{"compound": "monoclinic HfO2", "space_group": "P21/c", "system": "Ca on Hf's site next to interstitial Cu, charge 0, spin 1/2, about C1 symmetry, nucleus: Hf with 7 O at 2.00 to 2.27 Å, 3.74 Å from the atom with the most spin", "method": "DD-PBE0 on HSE06 geometries", "remark": "hardly checked against measurements for such a metal; the isotropic part lacks core polarization", "A_iso(¹⁷⁷Hf) [MHz]": 4.33, "axial part (A∥ − A_iso)/2 of the ¹⁷⁷Hf hyperfine tensor [MHz]": 0.81}